DFT results

| compound | system | method | remark | result |
|---|---|---|---|---|
| amorphous SiO2 with 4.1 OH per nm² | reaction O-[C4H12NSi]* + HfCp2Me2 → O-Hf(C5H5)2Me* + [C4H12NSi]Me (HfCp2Me2 = bis(cyclopentadienyl)dimethylhafnium) at a full inhibitor layer of bis(dimethylamino)dimethylsilane (bound by SiMe2(NMe2)2 + H* → SiC4H12N* + C2H7N; 2.1 per nm²), less one molecule per cell,, 1.45 nm² cell, gas at 10 Pa | transition-state theory on ωB97M-V//r2SCAN+rVV10 | not checked against measurements; a higher saddle may lie on the way; from a constrained structure, not a true saddle; one patch of a glass that a learned potential made; the reference layer relaxed to a lower form; the slab has a lower form; with estimated vibrations | log10 of the net rate per site in s⁻¹, ignoring competing reactions (150 °C) -27.2; log10 of the net rate per site in s⁻¹, ignoring competing reactions (250 °C) -22.3; log10 of the net rate per site in s⁻¹, ignoring competing reactions (350 °C) -19.0 |
| amorphous Ta2O5 with 4.7 OH per nm² | reaction [C2H3O2]* + HfCl4 → Cl* + [C2H3O2]HfCl3* at a full inhibitor layer of acetic acid (bound by AcOH + OH* → C2H3O2* + H2O; 3.9 per nm²), less one molecule per cell,, 1.27 nm² cell, gas at 10 Pa | transition-state theory on r2SCAN+rVV10 | not checked against measurements; from a constrained structure, not a true saddle; in the adsorbed product the ligand only bridges to the surface; one patch of a glass that a learned potential made; the product can fall back, so it assumes a further step that takes 1 s; the slab has a lower form; with estimated vibrations | log10 of the net rate per site in s⁻¹, ignoring competing reactions (150 °C) 0.2; log10 of the net rate per site in s⁻¹, ignoring competing reactions (250 °C) 0.2; log10 of the net rate per site in s⁻¹, ignoring competing reactions (350 °C) 0.1 |
| clean Cu(111) | reaction HfCl4 → HfCl3* + Cl* at a full inhibitor layer of butylphosphonic acid (bound by BuPO3H2 → PC4H10O3* + ½ H2; 5.4 per nm²), less one molecule per cell,, in-plane cell area 1.48 nm², pressure of the gas 10 Pa | transition-state theory on r2SCAN+rVV10 | not checked against measurements; from a constrained structure, not a true saddle; the inhibitors move aside, over an unknown barrier; the reference layer relaxed to a lower form; the top may be a constrained point on the way into the layer; with estimated vibrations | log10 of the net rate per site in s⁻¹, ignoring competing reactions (150 °C) -5.7; log10 of the net rate per site in s⁻¹, ignoring competing reactions (250 °C) -4.7; log10 of the net rate per site in s⁻¹, ignoring competing reactions (350 °C) -4.0 |
| β-Si3N4(0001) with 6.0 OH/nm² and 6.0 NH/nm² | reaction N-H* + Hf(NO3)4 → N-Hf(NO3)3* + HNO3, in-plane cell area 1.50 nm², pressure of the gas 10 Pa | transition-state theory on rev-vdW-DF2//r2SCAN+rVV10 | this method missed its lab check on sticking probabilities; includes a surface proton's move; other bonds change too; the slab has a lower form; with estimated vibrations | log10 of the net rate per site in s⁻¹, ignoring competing reactions (150 °C) -12.2; log10 of the net rate per site in s⁻¹, ignoring competing reactions (250 °C) -9.6; log10 of the net rate per site in s⁻¹, ignoring competing reactions (350 °C) -8.5; log10 of the net rate per site in s⁻¹, ignoring competing reactions (450 °C) -7.8 |
| amorphous Al2O3 with 7.2 OH per nm² | reaction [C2H5O]* + Mo(CO)6 → [C2H5O]Mo(CO)5* + CO at a full inhibitor layer of ethanol (bound by EtOH + OH* → C2H5O* + H2O; 5.4 per nm²), less one molecule per cell,, 1.11 nm² cell, gas at 10 Pa | transition-state theory on optB88-vdW//r2SCAN+rVV10 | not checked against measurements; one patch of a glass that a learned potential made; the slab has a lower form; with estimated vibrations | log10 of the net rate per site in s⁻¹, ignoring competing reactions (150 °C) -11.7; log10 of the net rate per site in s⁻¹, ignoring competing reactions (250 °C) -9.5; log10 of the net rate per site in s⁻¹, ignoring competing reactions (350 °C) -8.0 |
| clean Ru(0001) | reaction Hf(NO3)4 → HfN4O12* (with its ring open) at a full inhibitor layer of aniline (bound by aniline → C6H6N* + ½ H2; 1.9 per nm²), less one molecule per cell,, in-plane cell area 1.57 nm², pressure of the gas 10 Pa | transition-state theory on r2SCAN+rVV10 | not checked against measurements; from a constrained structure, not a true saddle; other bonds change too; with estimated vibrations | log10 of the net rate per site in s⁻¹, ignoring competing reactions (150 °C) 4.1; log10 of the net rate per site in s⁻¹, ignoring competing reactions (250 °C) 4.0; log10 of the net rate per site in s⁻¹, ignoring competing reactions (350 °C) 4.0 |
| clean (100)-oriented TiN surface | reaction HfCl4 → HfCl3* + Cl* at a full inhibitor layer of pyridine (bound by pyridine → C5H4N* + ½ H2; 4.5 per nm²), in-plane cell area 1.78 nm², pressure of the gas 10 Pa | transition-state theory on optB88-vdW//r2SCAN+rVV10 | not checked against measurements; from a constrained structure, not a true saddle; other bonds change too; the inhibitors move aside, over an unknown barrier; the product can fall back, so it assumes a further step that takes 1 s; the top may be a constrained point on the way into the layer; with estimated vibrations | log10 of the net rate per site in s⁻¹, ignoring competing reactions (150 °C) -17.5; log10 of the net rate per site in s⁻¹, ignoring competing reactions (250 °C) -15.7; log10 of the net rate per site in s⁻¹, ignoring competing reactions (350 °C) -15.2 |
| amorphous HfO2 with 6.7 OH per nm² | reaction O-[C4H12NSi]* + Hf(NEtMe)4 → O-Hf(NEtMe)3* + [C4H12NSi]NEtMe (Hf(NEtMe)4 = tetrakis(ethylmethylamido)hafnium) at a full inhibitor layer of bis(dimethylamino)dimethylsilane (bound by SiMe2(NMe2)2 + H* → SiC4H12N* + C2H7N; 1.7 per nm²), 1.19 nm² cell, gas at 10 Pa | transition-state theory on HSE06-D3(BJ)//r2SCAN+rVV10 | not checked against measurements; a higher saddle may lie on the way; from a constrained structure, not a true saddle; one patch of a glass that a learned potential made; other bonds change too; the true top may be higher; with estimated vibrations | log10 of the net rate per site in s⁻¹, ignoring competing reactions (150 °C) -17.6; log10 of the net rate per site in s⁻¹, ignoring competing reactions (250 °C) -15.3; log10 of the net rate per site in s⁻¹, ignoring competing reactions (350 °C) -13.7 |
| hydroxylated ZrO2(-111) in the monoclinic phase, with 4.5 bridging OH/nm² | reaction OH* + aniline → NHPh* + H2O, in-plane cell area 1.33 nm², pressure of the gas 10 Pa | transition-state theory on ωB97M-V//r2SCAN+rVV10 | r2SCAN+rVV10 missed its lab check on sticking probabilities; includes a rearrangement of the surface | log10 of the net rate per site in s⁻¹, ignoring competing reactions (150 °C) -1.8; log10 of the net rate per site in s⁻¹, ignoring competing reactions (250 °C) 1.7; log10 of the net rate per site in s⁻¹, ignoring competing reactions (350 °C) 3.3; log10 of the net rate per site in s⁻¹, ignoring competing reactions (450 °C) 3.3 |
| AlN(0001), with NH2 on three in four of the top Al atoms and NH3 on the rest | reaction N-H* + MoO2Br2 → N-MoOBr2(OH)*, 1.00 nm² cell, gas at 10 Pa | transition-state theory on optB88-vdW//r2SCAN+rVV10 | r2SCAN+rVV10 missed its lab check on sticking probabilities; a lower path may exist; a proton moves first, over the path's highest saddle; includes a surface proton's move; other bonds change too; the polar slab has an unscreened field; the product can fall back, so it assumes a further step that takes 1 s; with estimated vibrations | log10 of the net rate per site in s⁻¹, ignoring competing reactions (150 °C) -3.7; log10 of the net rate per site in s⁻¹, ignoring competing reactions (250 °C) -5.8; log10 of the net rate per site in s⁻¹, ignoring competing reactions (350 °C) -7.2; log10 of the net rate per site in s⁻¹, ignoring competing reactions (450 °C) -8.2 |
| a-TiO2 (4.1 OH/nm²) | reaction SiMe3(NMe2) → SiMe3* + NMe2* (SiMe3(NMe2) = (dimethylamino)trimethylsilane), in-plane cell area 1.46 nm², pressure of the gas 10 Pa | transition-state theory on HSE06-D3(BJ)//r2SCAN+rVV10 | r2SCAN+rVV10 missed its lab check on sticking probabilities; one patch of a glass that a learned potential made; the product can fall back, so it assumes a further step that takes 1 s; with estimated vibrations | log10 of the net rate per site in s⁻¹, ignoring competing reactions (150 °C) -0.2; log10 of the net rate per site in s⁻¹, ignoring competing reactions (250 °C) -2.3; log10 of the net rate per site in s⁻¹, ignoring competing reactions (350 °C) -4.2; log10 of the net rate per site in s⁻¹, ignoring competing reactions (450 °C) -5.7 |
| Cl-capped silicon (100)-(2×1) surface, one Cl on each atom of the dimers | reaction Cl* + Ge2H6 → H* + GeH2(GeH3)Cl, in-plane cell area 1.18 nm², pressure of the gas 10 Pa | transition-state theory on rev-vdW-DF2//r2SCAN+rVV10 | this method missed its lab check on sticking probabilities | log10 of the net rate per site in s⁻¹, ignoring competing reactions (150 °C) -14.8; log10 of the net rate per site in s⁻¹, ignoring competing reactions (250 °C) -12.0; log10 of the net rate per site in s⁻¹, ignoring competing reactions (350 °C) -10.0; log10 of the net rate per site in s⁻¹, ignoring competing reactions (450 °C) -8.6 |
| Mo native oxide, modeled as a-MoO3 with 4.1 OH/nm² | reaction O-H* + MoO2Cl2 → O-MoO2Cl* + HCl, in-plane cell area 1.46 nm², pressure of the gas 10 Pa | transition-state theory on HSE06-D3(BJ)//r2SCAN+rVV10 | r2SCAN+rVV10 missed its lab check on sticking probabilities; an upper limit; from a constrained structure, not a true saddle; one patch of a glass that a learned potential made; with estimated vibrations | log10 of the net rate per site in s⁻¹, ignoring competing reactions (150 °C) -4.5; log10 of the net rate per site in s⁻¹, ignoring competing reactions (250 °C) -3.7; log10 of the net rate per site in s⁻¹, ignoring competing reactions (350 °C) -3.2; log10 of the net rate per site in s⁻¹, ignoring competing reactions (450 °C) -2.8 |
| clean W(110) | reaction Mo(NtBu)2(NMe2)2 → Mo(NtBu)2(NMe2)* + NMe2* (Mo(NtBu)2(NMe2)2 = bis(tert-butylimido)bis(dimethylamido)molybdenum) at a full inhibitor layer of butanethiol (bound by BuSH → C4H9* + S* + ½ H2; 2.7 per nm²), less one molecule per cell,, in-plane cell area 1.48 nm², pressure of the gas 10 Pa | transition-state theory on optB88-vdW//r2SCAN+rVV10 | not checked against measurements; the product can fall back, so it assumes a further step that takes 1 s; with estimated vibrations | log10 of the net rate per site in s⁻¹, ignoring competing reactions (150 °C) -9.5; log10 of the net rate per site in s⁻¹, ignoring competing reactions (250 °C) -11.4; log10 of the net rate per site in s⁻¹, ignoring competing reactions (350 °C) -12.7 |
| bare cubic TaN(100), distorted | reaction MoO2Cl2 → MoO2Cl* + Cl*, 1.54 nm² cell, gas at 10 Pa | transition-state theory on r2SCAN+rVV10 | this method missed its lab check on sticking probabilities; a higher saddle may lie on the way; a structure isn't fully relaxed; the ideal slab's distortion is peculiar to this cell; the product can fall back, so it assumes a further step that takes 1 s; the product is barely a minimum; the saddle may be that of another motion | log10 of the net rate per site in s⁻¹, ignoring competing reactions (150 °C) -9.2; log10 of the net rate per site in s⁻¹, ignoring competing reactions (250 °C) -7.4; log10 of the net rate per site in s⁻¹, ignoring competing reactions (350 °C) -6.1; log10 of the net rate per site in s⁻¹, ignoring competing reactions (450 °C) -5.2 |